Computed values

*CH2 → *CH + *H on Ir(111) predosed with carbon to 3.9 atoms nm⁻², surface cell area 1.03 nm²; harmonic transition-state theory on r2SCAN+rVV10//rev-vdW-DF2 (remark: the same calculation in rev-vdW-DF2 missed its lab check on clean surfaces' barriers; the layer rearranges into a lower form than its reference; the search may have missed a lower arrangement of the layer); log10 of the backward rate constant in s⁻¹ (300 °C, per site at unit coverages): 7.8
amorphous InGaZnO4, O atom (bonded to 1 In, 1 Ga and 2 Zn; 3.37 Å from the defect) at an O vacancy (charge 0; the missing O was bonded to 1 In, 1 Ga and 1 Zn; nearest metals In at 1.4 Å, Ga at 1.6 Å, Zn at 2.3 Å, Zn at 2.8 Å and Zn at 3.0 Å); LAK on r2SCAN geometries (remark: such values missed their lab check; a learned potential made the glass); quadrupole coupling C_Q of ¹⁷O: -1.38 MHz